DFT results

Th2CuAl intermetallic [Amm2]; DFT-r2SCAN; volume: 24.7 Å³ per atom
TiOsO3 (titanium osmium oxide) [R-3]; r²SCAN+U+rVV10; formation energy: -1.87 eV per atom
Hf2BO [Fd-3m]; DFT-r2SCAN; net magnetic moment: 0.00 μB per atom
PbZn31S32 (lead zinc sulfide) [P-43m]; DFT-HSE06; calculated band gap with spin-orbit coupling: 2.31 eV
L12 Mn3Ir, (111) facet; DFT-r2SCAN; adsorption energy of whole H2O in r2SCAN: -0.46 eV
Ba2Nb7O8F2 [I4/mmm]; DFT-r2SCAN; net magnetic moment: 0.00 μB per atom
YSc2Mo4Ge2Si2 [Immm]; DFT-r2SCAN; formation energy: -0.57 eV per atom
Co6AlSi (cobalt aluminum silicide) [P4/mmm]; DFT-r2SCAN; density: 7.73 g/cm³; energy above competing phases: 18 meV/atom; cohesive energy: 4.82 eV/atom; states at Fermi level: 0.41 per eV per atom
HgBe2Te3 (mercury beryllium telluride) [Cmc2_1]; HSE06 with spin-orbit coupling; calculated band gap: 1.73 eV
InBrCl2 [P4_2/mnm]; DFT-HSE06; calculated least direct gap: 3.09 eV; calculated band gap with spin-orbit coupling: 3.08 eV
MnNi3Pt4 intermetallic [I4/mmm], (213) facet; DFT-r2SCAN; surface energy: 1.98 J/m²
RhBO3 [P21/m]; DFT-r2SCAN; volume: 9.7 Å³ per atom